Compound & Space group & System & observed & Theory & Remark & Result \\
\hline
GaAs:Be ([Be] = 10^18.8 cm⁻³, growth temperature 800 °C, anion share 0.6) & - & - & - & HSE (33% exact exchange) defect energies in mass action & - & log10 of the holes per cm³ 18.80; supersaturation -0.512 eV \\
Fe Σ5(210) with P and Y & - & - & - & VASP (PBEsol) & - & boundary energy -0.855 J/m²; segregation energy -1.46 eV per solute; boundary expansion 1.97 Å \\
CeOs2Si2 & I4/mmm & - & - & r2SCAN & - & formation energy -0.78 eV/atom \\
LaIrZnGeSb & P4/nmm & (001) surface & - & r2SCAN & - & surface energy 0.74 J/m2 \\
LiN2Ta & R-3m & (10-14)-oriented surface & - & r2SCAN & - & ionization potential 4.90 eV \\
BaH3Na & Pnma & - & - & r2SCAN & - & density 3.35 g/cm³; energy above competing phases 23 meV/atom; cohesive energy 2.50 eV/atom \\
Ga6La3Sr & Amm2 & - & - & r2SCAN & - & density 5.85 g/cm³; energy above competing phases 19 meV/atom; cohesive energy 3.78 eV/atom; states at Fermi level 0.51 per eV per atom \\
Au & Fm-3m & - & - & r2SCAN & - & magnetic moment 0.00 μB/atom \\
Dy6Ni16Si7 & Fm-3m & compare: mixture & - & LDA & 4f levels left out & volume in LDA 13.08 Å³ per atom; formation energy in LDA -0.756 eV per atom \\
WC-type AsTa & - & (10-11)-oriented surface & - & r2SCAN+rVV10 & - & surface energy 2.30 J/m2 \\
ZrO(SO4) & C2/c & - & - & r2SCAN & - & magnetic moment 0.00 μB/atom \\
I4InLu & C2/m & - & - & G0W0@r2SCAN & - & calculated band gap by G0W0 2.93 eV \\
PrSmThAl4 & Imm2 & - & - & r2SCAN & 4f levels left out & calculated band gap 0.00 eV \\
AlLuO3 & P63/mmc & - & AlLuO3 (perovskite, Pnma): density = 8.3 g/cm³ (single crystal, Ce-activated) & r2SCAN+rVV10 & - & density 7.40 g/cm³; energy above competing phases 91 meV/atom; cohesive energy 6.97 eV/atom \\
Cl4CuGa & P-42c & - & - & DD-r2SCANH with spin-orbit coupling & - & excess of the least direct gap over the band gap by DD-r2SCANH 0.01 eV \\
CaGe2Pt2 & I4/mmm & (001)-oriented surface & - & r2SCAN+rVV10 & - & surface energy 1.19 J/m2 \\
GaP(110) surface with an overlayer of platinum & - & - & Pt on GaP: Schottky barrier for electrons = 1.45 eV (300 K, n-type) & our DFT code (r2SCAN) & - & electron barrier 1.33 eV \\
Cs3Sc(AsO4)2 & P-3m1 & - & - & r2SCAN & - & formation energy -2.16 eV/atom \\
HNTh & Pnma & - & - & r2SCAN+rVV10 & - & formation energy -1.48 eV/atom \\
GeSe4Zn2 & I-42m & - & - & r2SCAN+rVV10 & - & volume 24.0 Å³/atom \\
KBiF6 & R-3m & - & - & HSE06 & - & calculated least direct gap 4.98 eV \\
H6LaLi2Na & Fm-3m & - & - & PBE & - & density 3.09 g/cm³; energy above competing phases 21 meV/atom; cohesive energy 2.63 eV/atom \\
CoGa5Lu3 & P-62m & - & - & r2SCAN & - & density 9.59 g/cm³; energy above competing phases -29 meV/atom; cohesive energy 4.18 eV/atom; states at Fermi level 0.29 per eV per atom \\
AlSb:Be ([Be] = 10^18.35 cm⁻³, growth temperature 600 °C, anion share 0.55) & - & - & - & our DFT code (r2SCAN) & an upper limit & log10 of the compensating charge per cm³ 12 \\